First-principles data

| Crystal | Theory | Remark | Electron Schottky barrier [eV] | Hole Schottky barrier [eV] |
|---|---|---|---|---|
| Ti2AlN(0001)/K2SO4(100) Schottky contact | r2SCAN+rVV10 with HSE06 band edges | this method failed a lab check: a barrier's change between two metals on one substrate | 2.68 | 4.90 |